Computed values

Task: estimate the r2SCAN+rVV10 result for ZnCrTiSe3S (P41) (remark: the magnetic order is undecided).
Answer: net spin moment 0.6 μB/atom

Q: What does r2SCAN+rVV10 give for rhombohedral PdTe4 (R-3m)?
A: The net spin moment is 0.0 μB/atom.

Q: What does DFT (r2SCAN) give for monoclinic Cu2GeO5 (Pm) (remark: the magnetic order is undecided)?
A: The net spin moment is 0.1 μB/atom.

Task: estimate the DFT (r2SCAN) result for monoclinic KAl2SbO6 (P2/m).
Answer: net spin moment 0.0 μB/atom

Q: What does DFT (r2SCAN) give for hexagonal CaLa3Mg5 (P-6m2)?
A: The net spin moment is 0.0 μB/atom.

Task: estimate the DFT (r2SCAN) result for orthorhombic Ba2ZnZrS5 (Cmc21).
Answer: net spin moment 0.0 μB/atom

Task: estimate the DFT (r2SCAN) result for orthorhombic SrRu2Te5 (Cmcm).
Answer: net spin moment 0.0 μB/atom

Q: What does r2SCAN+U+rVV10 give for MgSbO(PO4) (P-1)?
A: The net spin moment is 0.0 μB/atom.